Computed values

In$_{3}$VO$_{7}$ in No. 63 | r2SCAN | V$_{zz}$ at the V nucleus: -7.55 ×10²¹ V/m² | V-site field-gradient asymmetry parameter: 0.38 | abs(C$_{Q}$) for V: 9.49 MHz | highest NQR transition frequency for V: 2.00 MHz
Y$_{2}$Ni$_{3}$Si$_{2}$ in No. 12 | r2SCAN | average Bader volume of Y: 15.5 Å^3 | average Bader volume of Ni: 15.8 Å^3 | average Bader volume of Si: 17.0 Å^3
Ag$_{3}$NpF$_{8}$ in No. 139 | r2SCAN+U | Re(ε) at 633 nm: 2.4 | Im(ε) at 633 nm: 0.04
V$_{2}$CuGa in No. 47 | r2SCAN | mean Bader effective charge Q$_{B}$ of V: 0.66 e | mean Bader effective charge Q$_{B}$ of Cu: -0.72 e | mean Bader effective charge Q$_{B}$ of Ga: -0.60 e
TiFeIr6 in P4/mmm | r2SCAN | shear modulus of elasticity: 174 GPa | Young's modulus E: 440 GPa | Poisson's ratio σ: 0.27 | mass density: 18.6 g/cm3 | bulk modulus (K): 315 GPa | elastic anisotropy index Aᵁ: 0.64
Y2Ni3AuSi4 in P-4m2 | r2SCAN | reflectivity (450 nm): 46 % | reflectivity (550 nm): 45 % | reflectivity (633 nm): 47 % | reflectivity (650 nm): 48 %
La$_{2}$NiGa$_{3}$ in No. 69 | r2SCAN | DOS at E$_{F}$: 0.97 per eV per atom
Y$_{5}$Fe$_{2}$B$_{6}$ in No. 166 | r2SCAN | bulk modulus: 84 GPa
Ba$_{3}$Nb$_{2}$MoO$_{9}$ in No. 164 | r2SCAN+U | shear modulus of elasticity: 94.7 GPa | Young's modulus E: 240 GPa | Poisson's ratio σ: 0.27 | mass density: 6.68 g/cm3 | bulk modulus (K): 171 GPa | elastic anisotropy index Aᵁ: 0.14
La$_{3}$Pt$_{4}$Ge$_{6}$ in No. 11 | r2SCAN | average Bader volume of La: 21.2 Å^3 | average Bader volume of Pt: 23.4 Å^3 | average Bader volume of Ge: 17.8 Å^3
sodium barium orthovanadate in No. 63 | HSE06 | calculated minimum vertical gap between the valence and conduction bands: 4.98 eV | calculated E$_{g}$^SOC: 4.97 eV
As$_{6}$O$_{13}$ in No. 11 | r2SCAN | ΔH$_{f}$: -1.06 eV/atom